DFT results

We ran r2SCAN on Mn13Fe3 (Amm2) (face: (0 1 0)) and found that its minimum surface energy among terminations of the (010) plane is 1.60 J/m2 and its work function Φ of the (010) surface (lowest-energy termination) is 4.47 eV.